DFT results

We ran rev-vdW-DF2 on the band of the twist of CH2 bonded to C and N (2 modes per cell) at the reacting site after the step O-H* + SiMe3(NEt2) → O-SiMe2(NEt2)* + CH4 on (101) surface of α-cristobalite SiO2 with 4.9 Q³ silanols/nm² (simulation cell of 1.6 nm²) (remark: not checked against measurements; the product may have lower forms) and found that its IR intensity per cell with the field normal to the surface is 14 km/mol.
We ran r2SCAN+rVV10 on one Na atom on free-standing pristine graphene, at 2% biaxial tension (where it lands) and found that its q_Bader(Na) is 0.93 e and its distance of closest approach between Na and C atoms is 2.63 angstrom.
We ran PBEsol on non-polar orthorhombic (Pbcn) HfO2 with S on 6.25% of the anion sites (stress-free, Hf32O60S4 cell) (remark: not checked against measurements) and found that its E − E_Pca2_1 is 14.2 meV per formula unit.
We ran r2SCAN on an Y atom occupying an Ir lattice site (YIr) in orthorhombic IrSi (No. 62) (remark: not checked against measurements) and found that its solution energy of Y relative to bulk Y and bulk Ir is 1.11 eV.
When TS1 for Cd–Te cleavage by HF in the CdTe cluster model Cd(OH)(H2O)2-TeH in aqueous solution (3 further explicit waters, etchant at 1 mol/L, a path on which the metal first binds the new group; at this point: Cd-F forms) is calculated with B3LYP-D4/C-PCM, the Cd–Te(leaving group) distance is 2.778 angstrom, the absolute value of the imaginary frequency is 70 cm-1, the incipient Cd–F bond length is 2.610 angstrom and the attack angle relative to the bond to the leaving group is 172 degrees.
When one impact of a neutral 50 eV Ar atom on pristine (100)-oriented Si0.5Ge0.5 surface with p(2×2)-ordered asymmetric dimers (normal incidence, aimed at a point 0.1 Å from the middle of the widest gap between the top atoms, trajectory passing 0.51 Å from a Ge atom 2.9 Å below the top and 1.52 Å from a Ge atom 4.3 Å below the top, slab at 0 K, at peak force on the projectile) is calculated with r2SCAN (remark: not checked against measurements; one trajectory, not a mean), the relative potential energy (reference: substrate at rest, projectile far from the surface) is 28.94 eV.
We ran r2SCAN+rVV10 on Br/Ir(100) with 10.2 Br atoms nm⁻² adsorbed on the originally clean surface (cell area 1.18 nm²) (remark: from a provisional projection) and found that its ⟨ICOHP⟩ of intact Ir–Ir back bonds, before modification, surface Ir sites taking up 1 added Br is -1.62 eV and its final-state average ICOHP of the unbroken back bonds to Ir of surface Ir atoms having 1 added Br neighbours is -1.53 eV.
We ran RPBE//rev-vdW-DF2 on the Langmuir–Hinshelwood step RhCl(CO)2* + Al* → Rh(CO)2* + AlCl* on the (211) surface of Rh precovered with 5.6 Al per nm² (A = 1.07 nm²) (remark: a ligand is bound by another atom than usual; an adsorbed state may be short-lived; it may split as it lands) and found that its activation energy E_a (reference: reactants adsorbed separately) is 0.20 eV.
When dissociation of adsorbed HI into H and I on the mixed Ni/Si-terminated (111) surface of NiSi at a precoverage of 6.0 I per nm² (A = 1.16 nm²) is calculated with harmonic transition-state theory on RPBE//rev-vdW-DF2 (remark: an adsorbed state may be short-lived), the log₁₀ of the forward rate constant k_f (s⁻¹) at 200 °C is -0.3, the log₁₀ of the forward rate constant k_f (s⁻¹) at 300 °C is 1.9 and the log₁₀ of the forward rate constant k_f (s⁻¹) at 400 °C is 3.5.
We ran r2SCAN+rVV10 on rescaled rev-vdW-DF2 geometries on Ni substituting for one Mo atom at a depth of 2.4 Å in Si-terminated hexagonal MoSi2(10-11) (remark: the same calculation in rev-vdW-DF2 missed its lab check on pure metals) and found that its substitutional formation energy referenced to ferromagnetic solid Ni and to solid Mo is 1.03 eV and its segregation energy ΔE_seg referenced to a like site 4.6 Å beneath the surface (negative values favour this site) is -0.81 eV.
We ran r2SCAN+rVV10 on one Cl atom on free-standing monolayer 1H-WS2 with two S vacancies, one in each face and as close as they can be (remark: r2SCAN+rVV10 missed the one such barrier measured; bonds of the sheet break open; the atom probably desorbs more easily than it passes) and found that its energy barrier for passing through the sheet from the landing site is 3.97 eV.
When SiH3Cl adsorbed on Si-terminated NbSi2(10-12) precovered with 16.3 F per nm² (1.53 nm² cell) is calculated with RPBE//rev-vdW-DF2 (remark: the same calculation in rev-vdW-DF2 missed its lab check on clean surfaces; the surface itself rearranges; an adsorbed state may be short-lived; it may split as it lands; the layer has a lower arrangement that the search missed; may include a further rebuilding of the surface), the adsorption energy (negative values indicate binding) is 0.15 eV.
When an O-vacancy complex with 2 N in place of 2 neighboring O, near the interface between amorphous Al2O3 and the amorphous InGaZnO4 beneath it (a-Al2O3 side of interface 1, d = 1.2 Å) is calculated with r2SCAN (remark: one site in one model; the glass itself may hold the carrier; includes a wider rearrangement of the stack; an unsure charge correction; the same calculation in HSE06 missed its lab check), the E_t − E_v (+4/0), a-InGaZnO4 is 0.53 eV.
We ran HSE06 on a Co atom occupying a La lattice site (CoLa) in hexagonal La2O3 (No. 164) (charge -2, spin 1, about C1 symmetry, nucleus: La with 7 O at 2.38 to 2.76 Å, 4.78 Å from the atom with the most spin) (remark: hardly checked against measurements for such a metal; the isotropic part lacks core polarization) and found that its ¹³⁹La Fermi contact hyperfine coupling is 4.58 MHz and its lanthanum-139 axial hyperfine parameter b (with A∥ = a + 2b) is 0.69 MHz.
When interstitial B in zinc-blende ZnS (F-43m) (in the lowest form on its migration path) is calculated with HSE06 (remark: a rival form or path lies close; not checked against measurements), the minimum principal component of the elastic dipole tensor, charge state +3, Fermi level at the valence band maximum (positive for expansion) is 18.7 eV, the elastic dipole tensor, middle principal component, q = +3, E_F at VBM, positive if the defect expands the lattice is 18.7 eV and the maximum eigenvalue of the elastic dipole tensor P_ij for q = +3 and E_F = E_VBM (positive = expansive) is 20.8 eV.
We ran r2SCAN ΔSCF on r2SCAN+rVV10 geometries on a surface Ti atom (bonded to 8 Si, and to O of the adsorbate; 0.1 Å above the adsorbate-free surface's top heavy atom) beside reacted SiMe3(OMe) (split into C3H9Si (on Si and Ti) and CH3O (on Ti)) on bare (001) surface of C54-TiSi2 (0.64 nm⁻² coverage) (remark: its lab check passed, but had no case like this; the thin slab distorts; the surface is metastable, as it has a lower form; its calibration, in a metal, may not carry over; other products may be lower) and found that its BE(Ti 2p3/2) relative to the Fermi edge with single-line experimental calibration is 454.38 eV.